Computed values

tetragonal TiMoC in I-4m2, no. 119, (001) plane strained biaxially by +1% | PBE | DOS within ~0.2 eV of EF: 0.572 states/eV per atom | strain energy Es: 3.099 meV atom⁻¹ | average in-plane normal stress (+ tensile, − compressive): 3.990 GPa
rock-salt TiN in Fm-3m | PBEsol+SOC | DOS within ~0.2 eV of EF: 0.420 states/eV per atom
tetragonal NbGa3 in I4/mmm, no. 139, at a pressure of 5 GPa | PBEsol | DOS within ~0.2 eV of EF: 0.153 states/eV per atom | mean Fermi speed: 3.673 10⁵ m/s
hexagonal AlNbC2 in P-6m2, no. 187 | WC | DOS within ~0.2 eV of EF: 0.306 states/eV per atom | mean Fermi speed: 4.061 10⁵ m/s
hcp Zn in P63/mmc, -1% uniaxial strain along [0001] | r²SCAN | DOS within ~0.2 eV of EF: 0.169 states/eV per atom | mean Fermi speed: 15.24 10⁵ m/s | strain energy Es: 0.745 meV atom⁻¹ | σ (uniaxial, tension positive): -1.395 GPa
hexagonal Ti3Co3Ge2Si in P-6, no. 174, (0001) plane strained biaxially by -2% | PBE | DOS within ~0.2 eV of EF: 0.678 states/eV per atom | strain energy Es: 9.289 meV atom⁻¹ | average in-plane normal stress (+ tensile, − compressive): -5.804 GPa
monoclinic TiO in C2/m, -2% biaxial strain in the (001) plane | PBEsol+U (remark: doubtful: the average over energy may be far from the value at the Fermi level itself, and can even change the other way) | DOS within ~0.2 eV of EF: 0.274 states/eV per atom
hexagonal TaWTiN3 in P-6, no. 174, in the TaWMoN3 lattice | PBE (remark: doubtful) | DOS within ~0.2 eV of EF: 0.132 states/eV per atom